Simulation summary

a free-standing (111) film of 3 cation layers cut from polar orthorhombic (Pca21) HfO2, polar axis c, bare by LDA on r2SCAN+rVV10 geometries (remark: not checked against measurements) => ΔE_bulk of the parent phase relative to the m-phase (P21/c) 48.6 meV per cation, ΔE_vac (P+ surface minus P− surface) -1.08 eV